{"formula": "Zn2Y3Ca", "sg": "P4/mmm, no. 123", "xc": "r²SCAN", "DOS at the Fermi level [per eV per atom]": 0.96}
{"formula": "Sc4PS2", "sg": "Cmcm, no. 63", "xc": "r²SCAN", "Sc 3d partial density of states at the Fermi level per eV per Sc atom": 0.92, "P 3p partial density of states at the Fermi level per eV per P atom": 0.036, "S 3p partial density of states at the Fermi level per eV per S atom": 0.064}